ordered Ga0.5Al0.5P [P-4m2, No. 115] (at 2 GPa) was studied in LDA, where its directionally averaged hole effective mass (harmonic mean) equals 0.288 m0.

Within PBEsol, ruthenium tungsten germanide (Ru3WGe4) [R3, No. 146] is found to have a formation energy per atom of -0.19 eV per atom.

the Mn-Ir-Cu-Ga compound MnIr4CuGa2 [P4/mmm, No. 123] was studied in LDA (remark: not the ground state), where its net magnetic moment μ equals 0.40 Bohr magnetons per atom.

Within PET-OMat-S (machine-learned potential), the Ni-Ag-Cu-In compound NiAgCu2In2 [P3m1, No. 156] is found to have a Hill-averaged shear modulus GH of 28.73 GPa, an aggregate Young's modulus Y (VRH) of 78.71 GPa, an elastic constant C11 of 163.5 GPa, an elastic constant C12 of 84.89 GPa, an elastic constant C13 of 58.75 GPa and an elastic constant C33 of 175.3 GPa.

In2Ga2AsSb3 [R-3m, No. 166] (on the lattice of In2Ga2PSb3) was studied in r2SCAN, where its average nearest-neighbor distance equals 2.809 angstrom and its ⟨dNN⟩ (As site, 6-fold coordination) equals 2.802 angstrom.

ordered Tl2S0.5Se0.5 [C2/m, No. 12] (-1.6% biaxial strain in the (010) plane) was studied in rVV10, where its calculated energy band gap equals 0.00 eV.

TaSi2 [Pnma] (on the lattice of MoSi2) was studied in r2SCAN, where its reflectance at 589 nm equals 37.77 %, its index of refraction n for 589 nm light equals 3.263, its absorption index k at 589 nm equals 1.674, its index of refraction n for 193 nm light equals 2.668 and its absorption index k at 193 nm equals 3.354. Experiment gives unstrained TaSi2 (P6222) a refractive index of 3.607.

C9H8INO2S [P-1, No. 2] was studied in PET-MAD-S 1.6+D3(BJ) (machine-learned potential) (remark: without LO-TO splitting), where its highest phonon wavenumber at q = 0 (without LO–TO splitting) equals 3131 1/cm.

tantalum vanadium nitride (Ta3V3N10) [Amm2, No. 38] (-0.5% biaxial strain in the (001) plane) was studied in r2SCAN, where its mean atomic volume equals 11.7 Å^3/atom.

Within r2SCAN, BaSbTe2F [P4/mmm, No. 123] is found to have an elastic constant C33 of 108.7 GPa, an elastic constant C44 of 14.01 GPa, a ν_VRH of 0.281, a longitudinal acoustic velocity (polycrystalline average) of 3.780 km s⁻¹, a polycrystalline transverse sound velocity of 2.088 km s⁻¹ and a θD from the mean sound velocity of 219.1 K.

Within PBEsol, the Lu-Pt-Al compound LuPt2Al2 [P4/nmm, No. 129] (+1% uniaxial strain along [110]) is found to have a mean atomic volume of 17.6 Å^3/atom.

manganese iron iridium silicide (Mn3Fe2IrSi6) [C2/m, No. 12] was studied in r2SCAN-L, where its formation energy per atom equals -0.26 eV per atom.

Within LDA, Ge4H11NO2Te [Pmn2_1, No. 31] is found to have a calculated energy band gap of 2.50 eV.

Within PBEsol, the Ti-Mg compound Ti3Mg [Pm-3m, No. 221] (remark: without LO-TO splitting) is found to have a highest phonon wavenumber at q = 0 (without LO–TO splitting) of 309 1/cm.

the La-Rh-Fe-Bi compound La2Rh4FeBi3 [P-4m2, No. 115] was studied in HSE06 (remark: not the ground state), where its mean atomic volume equals 22.0 Å^3/atom.

Within r2SCAN, the Ca-Co-Pd-Ga compound CaCoPd2Ga4 [R-3m, No. 166] (remark: doubtful: it includes the strain energy of another functional's geometry) is found to have a formation energy per atom of -0.50 eV per atom.